Computed values

Formula & Space group & System & Theory & Remark & Result \\
\hline
phosphorus replacing one tantalum atom 3.3 Å below the nitrogen-terminated (101̄1) face of ε-phase TaN & - & - & RPBE on rescaled rev-vdW-DF2 geometries & the same calculation in rev-vdW-DF2 missed its lab check on pure metals & substitution energy E_sub with PH₃ gas minus 3/2 H₂ as the P reservoir and solid Ta as the Ta reservoir 4.19 eV \\
H₂O* dissociation to OH* + H* on the CoSi₂(110) surface exposing both Co and Si & - & - & harmonic transition-state theory on r²SCAN+rVV10//rev-vdW-DF2 & the same calculation in rev-vdW-DF2 missed its lab check on barriers & decadic logarithm of the forward rate coefficient in s⁻¹ at 200 °C 7.2; decadic logarithm of the forward rate coefficient in s⁻¹ at 300 °C 7.9; decadic logarithm of the forward rate coefficient in s⁻¹ at 400 °C 8.5; log10 of the backward rate constant in site⁻¹ s⁻¹ at 300 °C and unit coverages 0.4; log10 of the reaction probability per gas-surface collision at 300 °C -1.8 \\
zinc blende GaN with Sr on 25% of the cation sites and Sn on 25% of the cation sites & - & stress-free, one quasi-random Ga24Sr12Sn12N48 cell & DFT-LDA & the same calculation in HSE06 missed its lab check; a structure has almost no gap, so the k-mesh may be too coarse & theoretical electronic band gap (counting any defect levels) 0.00 eV \\
intermetallic K₃Au₅Tl & Imma & r2SCAN structure, axes a < c < b & LAK + Boltzmann transport with a constant mean free path & the same calculation in r2SCAN missed its lab check & ordinary Hall coefficient for B ∥ a and ωcτ ≪ 1 at 295 K (RH < 0 for electrons) -17.0 ×10⁻¹⁰ m³/C; ordinary Hall coefficient R0 at 295 K in a weak field parallel to b (negative for electron-like carriers) -13.7 ×10⁻¹⁰ m³/C; 295 K low-field ordinary Hall coefficient (B along c, electrons negative, holes positive) -1.68 ×10⁻¹⁰ m³/C; ordinary Hall coefficient R0 in the weak-field limit at 295 K, averaged over directions (negative for electron-like carriers) -10.8 ×10⁻¹⁰ m³/C \\